Calculated properties

When the point defect Wᵢ in W₅Si₃ (pentatungsten trisilicide) (I4/mcm) (lowest-energy non-dumbbell interstitial found, in an open site) is calculated with r²SCAN + dilute-defect thermodynamics (remark: not checked against measurements), the apparent defect formation energy at 300 °C, stoichiometric composition is 5.99 eV, the E_f^eff (300 °C, 0.2 at.% excess Si) is 6.49 eV and the E_f^eff (300 °C, 0.2 at.% excess W) is 5.80 eV.

We ran r²SCAN on r²SCAN+rVV10 geometries on an unsupported 8-cation-layer ZrO₂ (100) slab cleaved from the tetragonal P42/nmc phase (hkl in the 3.6 × 3.6 × 5.2 Å cell setting, 3 NH₃/37 Å² adsorbed on each face) (remark: not checked against measurements) and found that its specific surface energy (mean of both faces, relative to the crystal and free NH3 at 0 K) is 0.3 J/m^2, its relative energy (references: bulk monoclinic P21/c and free NH₃, 0 K) is 179.4 meV per cation and its relative energy of the parent bulk polymorph, referenced to bulk monoclinic P21/c is 79.8 meV per cation.

We ran optB88-vdW//r²SCAN+rVV10 on the reaction O-H* + HfCpCl3 → O-HfCl3* + CpH (HfCpCl3 = trichloro(cyclopentadienyl)hafnium) on β-Si₃N₄(0001) surface with OH and NH densities of 6.0 and 6.0 nm⁻², respectively (1.50 nm² surface unit cell) (remark: not checked against measurements; the slab has a lower form) and found that its adsorbed-product state energy with respect to the isolated reactants is -0.72 eV, its overall reaction energy, separated reactants to separated products is -0.14 eV and its desorption energy of the gaseous by-product is 0.58 eV.

We ran r²SCAN+rVV10 with HSE06 band edges on the point defect Znᵢ in 2H-molybdenum(IV) telluride (remark: a lower state may be missing) and found that its trap level E_t − E_v (2+/+) is 0.49 eV, its trap depth E_c − E_t (2+/+) is 0.70 eV, its trap level E_t − E_v (+/0) is 0.90 eV and its donor ionization energy (+/0) is 0.29 eV.